DFT results

1. MgGaF5 [P-1]: r2SCAN0 formation energy -3.35 eV/atom
2. TlAgHgSe3 [Cm, no. 8]: hybrid DFT (HSE06) formation energy -0.28 eV/atom
3. KAg3TeSe [C2/m, no. 12]: r2SCAN+rVV10 formation energy -0.45 eV/atom
4. Li4Mo3O8 [C2]: r2SCAN+U formation energy -2.08 eV/atom